When the (301)[010] symmetrical tilt grain boundary in the β phase of tin is calculated with DFT (r2SCAN) (remark: r2SCAN puts another bulk phase lower; may depend on the cell's size), the minimum Sn-Sn distance is 2.97 Å.